Simulation summary

Q: What does r²SCAN ΔSCF on r²SCAN+rVV10 geometries give for a surface Ru atom (bonded to 2 H and 9 Ru, and to N of the adsorbate; level with the adsorbate-free surface's top heavy atom; one of 2 alike) beside intact adsorbed NO on Ru(0001)-(1×1)-H with H in all fcc hollows (coverage 0.99 per nm²) (remark: a bond of the surface opens)?
A: The BE(Ru 3d5/2) relative to the Fermi edge with single-line experimental calibration is 279.81 eV, the Ru 3d5/2 chemical shift referenced to the substrate's own Ru 3d5/2 line is -0.18 eV, the initial-state contribution to the substrate-referenced ruthenium 3d5/2 binding-energy shift is -0.15 eV and the core-hole screening contribution to the Ru 3d5/2 BE shift relative to the substrate signal is -0.03 eV.

Task: estimate the r²SCAN ΔSCF on r²SCAN+rVV10 geometries result for a surface Ru atom (bonded to 6 Al and 4 Ru, and to Br of the adsorbate; level with the adsorbate-free surface's top heavy atom; one of 3 alike) beside reacted SiBr4 (split into BrSi (on Ru), 2 × Br (on Al and Ru) and Br (on Ru)) on pristine RuAl (110) facet (coverage 1.00 per nm²) (remark: its lab check passed, but had no case like this; its calibration, in a metal, may not carry over; other products may be lower).
Answer: BE(Ru 3d5/2) relative to the Fermi edge with single-line experimental calibration 278.72 eV